crystal & space group & system & theory & result \\
\hline
ordered Hf$_{0.5}$Zr$_{0.5}$O$_2$ & Pc & C$_{O}$, polar ortho. phase, Hf and Zr (001) planes stacked alternately, O site of coordination number 4, net charge +2, C1 defect symmetry & HSE06 at r2SCAN's lattice & average C–O bond length over 2 bonds to the defect C 1.470 Å \\
bixbyite diindium trioxide & Ia-3 & Ge$_{In}$–C$_{O}$ complex, q = +3, point group C1 & RPBE at r2SCAN's lattice & average C–O bond length over 2 bonds to the defect C 1.294 Å \\
monoclinic hafnium(IV) oxide & - & Vac$_{O}$–C$_{O}$ complex, defect charge +4, O_4c and O_3c sites, C1 point symmetry & HSE06 at r2SCAN's lattice & average C–O bond length over 2 bonds to the defect C 1.486 Å \\
α-aluminum(III) oxide & - & Ga$_{Al}$–C$_{O}$ complex, q = +2, point group C1 & PBEsol at r2SCAN's lattice & average C–O bond length over 2 bonds to the defect C 1.520 Å \\
low quartz (silicon(IV) oxide) & - & C$_{Si}$–C$_{O}$ complex, q = +1, point group C1 & DFT-r2SCAN & average distance to 2 neighbouring O atoms from the defect C whose closest O is nearer 1.281 Å; d(C–O) (3rd shortest bond at the defect) 1.346 Å; total spin magnetic moment 1 Bohr magnetons \\
monoclinic ZrO2 & P21/c & C on O's site next to Si on Zr's site, charge +2, at a 3-fold site of O, C1 symmetry & DFT-r2SCAN & average C–O bond length over 2 bonds to the defect C 1.442 Å; average Si–O bond length over 2 bonds to the defect Si 1.746 Å; total spin magnetic moment 0 Bohr magnetons \\